First-principles data

compound  space group  functional  result
Ca₅Ga₂  Ibam  r2SCAN  resistivity–mean free path product along the worst axis 258 ×10⁻¹⁶ Ω m²
La₃Pt₇Cu₂  R3̄m  r2SCAN  shortest Pt–Cu bond length 2.59 Å; first-neighbor distance r(Pt–Pt) 2.72 Å; shortest La–Pt bond length 3.15 Å; shortest La–Cu bond length 3.17 Å
BaMg₃Pd  Pm3̄m  r2SCAN  shortest Mg–Pd bond length 2.59 Å; shortest Ba–Mg bond length 3.66 Å
PaMo₆S₈  R3̄  r2SCAN  average electron effective mass 4.30 m₀
MnC₆O₆N₂H₆S₂F₆  P1̄  r²SCAN+U+rVV10  m(Mn) 4.28 Bohr magnetons
V3Cr3Ga2  R32  r²SCAN + SOC  magnetocrystalline anisotropy constant 0.25 MJ/m³; magnetocrystalline anisotropy energy 0.029 meV per magnetic atom; magnetic polarization J (spin only) 0.16 T
Li₂ZnN₂H₂  Pbcn  r2SCAN  m*_DOS (electrons) 0.33 m₀; N_c at 300 K 4.8e+18 cm⁻³; energy separation between the two lowest conduction bands 1.46 eV; hole effective mass 0.95 m₀; density of states effective mass of holes 1.0 m₀; effective density of states in the valence band at 300 K 2.6e+19 cm⁻³
TbPtGa  Pnma  r2SCAN  Tb 5d electron count per atom (filled states) 2.1; occupied Tb 5d band centre relative to E_F -2.85 eV; Pt 5d electron count per atom (filled states) 8.9; occupied Pt 5d band centre relative to E_F -3.68 eV; Ga 4s electron count per atom (filled states) 1.2; occupied Ga 4s band centre relative to E_F -6.80 eV